DFT results

hydroxyl-terminated α-Al$_{2}$O$_{3}$(0001) (bridging OH, 15.3 nm⁻²), ordered monolayer of the silanetriol C12H12O3Si (O-H* + R-Si(OH)3 → O-Si(OH)2R* + H2O, R = biphenyl-4-yl), surface density 3.41 molecules per nm², 2 in each cell / rev-vdW-DF2 (remark: this kind of calculation missed its lab check; such changes were mostly too negative; the silanes aren't cross-linked) / Φ$_{coated}$ − Φ$_{uncoated}$ (step in E$_{vac}$ at zero band bending) 0.53 eV
gas-phase reaction ZrCp2Me2 + H2O → ZrCpMe2(OH) + CpH / r2SCAN-D4//PBE0-D3(BJ) (remark: not checked against measurements; the barrier from the reactants' complex may be much higher) / enthalpy of activation, ΔH‡, at T = 298 K for a single step, with separated reactants as the zero of enthalpy 76.5 kJ mol⁻¹
NH3 adsorbed on Al-terminated Al3Ta(110) / RPBE//rev-vdW-DF2 (remark: the same calculation in rev-vdW-DF2 missed its lab check) / ΔE$_{ads}$ (negative for stable adsorption) -0.55 eV
reaction Ir(EtCp)(CO)2* + O* → Ir(cyclo[C(CHCH3)CHCHCHCH])(CO)2* + OH* on Ir(111) / r2SCAN+rVV10//rev-vdW-DF2 (remark: this method puts whole depositions too far uphill) / reaction energy with each species adsorbed separately -0.56 eV
monoclinic HfO2(001) on amorphous SiO2, Hf atom (bonded to 6 O at 1.94 to 2.20 Å; 2.1 Å from the defect's centre; 1.2 Å into the monoclinic HfO2 from the interface) at an O vacancy with added 2 H (charge +4; 1.6 Å into the monoclinic HfO2 from the interface) in a stack / HSE06 ΔSCF (remark: atoms' shifts narrowly missed their lab check; one small model of the interface; the passivant doesn't stay bonded at the defect; the frozen core made Hf's shifts 21% too large in test molecules) / Hf 4f binding energy shift with respect to the same atom without the defect 1.67 eV
trisilylamine adsorbed on bare monoclinic ZrO2(-111), coverage 0.75 × 10¹⁴ cm⁻², molecular state / r2SCAN+rVV10 (remark: at best metastable, as a reacted form is lower in r2SCAN+rVV10) / substrate deformation energy E$_{def}$,sub 0.96 eV / ΔE$_{def}$ of the adsorbate 2.25 eV / interaction energy of the deformed adsorbate and surface -4.81 eV / nonlocal correlation contribution to the adsorption energy (dispersion) -0.56 eV
solid Ru(C14H24OSi2)(CO)3 (C14H24OSi2 has SMILES C[Si](C)(C)C1=C2CCCC2=C([Si](C)(C)C)C1=O), crystal of discrete molecules, P212121, 4 f.u. per primitive cell / r2SCAN+rVV10//rev-vdW-DF2 (remark: the same calculation in rev-vdW-DF2 missed its lab check on differences between like compounds) / vibrationless sublimation energy Δ$_{sub}$E at 0 K 124.9 kJ mol⁻¹ / ΔH$_{sub}$(298 K) estimated as ΔE$_{static}$ − 2RT 120.0 kJ mol⁻¹
amorphous In-Ga-Zn oxide (In:Ga:Zn = 2:1:1), In atom (bonded to 6 O; 3.97 Å from the defect) at an O vacancy (charge +2; the missing O was bonded to 3 In and 1 Zn; nearest metals In at 2.2 Å, In at 2.6 Å, Zn at 2.7 Å, In at 2.7 Å and In at 3.3 Å) / r2SCAN meta-GGA (remark: such values missed their lab check, which had only other elements; a learned potential made the glass; includes a lasting rearrangement of the glass) / ¹¹⁵In NMR quadrupolar coupling parameter C_Q -278 MHz / electric-field-gradient (EFG) asymmetry η 0.09